Calculated properties

WSeTe, 2D form, -0.5% in-plane biaxial strain by Stillinger-Weber (force field) → E_strained − E_unstrained 0.674 meV atom⁻¹, mean in-plane 2D stress (positive = tensile) -0.645 N/m
Fe2Co2PtNi3 [Pmm2], -2.4% uniaxial strain along [100], other dimensions held by SevenNet-0 (machine-learned potential) → E_strained − E_unstrained 4.947 meV atom⁻¹, uniaxial stress (+ tensile, − compressive) -5.782 GPa